Compound  Symmetry  Case  Method  Static dielectric constant used in AMSET  Effective polar optical phonon energy [meV]
InZnON  #29  -  phonons at Γ and the response to a field (r2SCAN)  12.3  66
ZnBa2Se3  #62  temperature: 300, bands: hse06, carriers: holes, doping: 19  phonons at Γ and the response to a field (r2SCAN+rVV10)  12.3  22
WAuCuTe4  #112  temperature: 600, bands: hse06, carriers: holes, doping: 19  phonons at Γ and the response to a field (r2SCAN)  10.0  12
Li3Zr4Ni4In3Pb  R3m  temperature: 300, bands: hse06, carriers: electrons, doping: 19  phonons at Γ and the response to a field (r2SCAN)  30.7  29